Simulation summary

[r2SCAN] HfZr3Ti4As4 (space group Amm2, No. 38): mean interatomic distance between hafnium and its 5 nearest neighbouring atoms = 2.779 Å
[EAM (force field)] Zr4PdAg (space group P4/mmm, No. 123): V/N = 21 Å³/atom
[AM05] InAl4P5 (space group I-4, No. 82), (100)-oriented surface, 8.8 Å thin film (remark: doubtful: it includes the strain energy of another functional's geometry): specific surface energy = 1.5 J/m^2
[r2SCAN] Ca2SiO4 (space group C2/c, No. 15), (001)-oriented surface, 8.9 Å thin film: electron affinity = 2.2 eV
[HSE03] Ba2ThAg2Se5 (space group C2/m, No. 12), (100)-oriented surface, 12.7 Å thin film: E_vac − E_VBM = 4.8 eV
[MACE-MPA-0+D3(BJ) (machine-learned potential)] Hf3Zr2Se10 (space group C2/m, No. 12), ultrathin sheet, 1 monolayer: E_form = -1.3 eV/atom
[HSE06] Hf4Cr2CN5 (space group P-3m1, No. 164), neutral hafnium-on-chromium antisite defect, supercell of 48 atoms: net magnetic moment of the simulation cell (spin only) = 19.99 Bohr magnetons, largest local magnetic moment (spin contribution) = 2.905 Bohr magnetons
[r2SCAN] BaAgAl3 (space group I4mm, No. 107), neutral vacant barium site, pure-element reservoirs, 25-atom supercell: defect formation enthalpy ΔHf = 3.4 eV
[MS-B86bl] Zr8N3O2 (space group C2/m), (110) surface, 11.0 Å film (remark: doubtful: it includes the strain energy of another functional's geometry): specific surface energy = 1.8 J/m^2
[HISS] NbW4Mo (space group Cmm2): calculated bandgap = 0.0 eV
[r2SCAN] La2TaNbO8 (space group Cm, No. 8): effective mass of electrons = 1.13 m_e
[r2SCAN] Ru2AgCu3 (space group Amm2, No. 38), (010)-oriented surface, 5.0 Å thin film: specific surface energy = 1.5 J/m^2